First-principles data

oxygen vacancy near the GeO2/Ge(001) interface, within a-GeO2, 2.5 Å beyond interface 2, first shell of 2 Ge / DFT (r2SCAN) (remark: one site in one model; one charge is only metastable; the same calculation in HSE06 missed its lab check) / transition level above valence band of Ge (0/-1): 0.85 eV
a Ge dangling bond (backed by two Ge and one O) near the interface of Al2O3 on Ge(001), 0.2 Å into the Ge from interface 2, the lower (001) face of Ge against Al2O3 / hybrid DFT (HSE06) (remark: one site in one model; this method failed its lab check on Si and SiC) / transition level above valence band of Ge (+1/-1): 0.25 eV
Si dangling bond (backed by two O and one Ge) near the interface of SiO2 on Ge(001), 1.1 Å deep in a-SiO2, measured from interface 2 / TASK (remark: one site in one model; one charge is only metastable; the same calculation in HSE06 missed its lab check) / transition level above valence band of Ge (+1/-1): 0.87 eV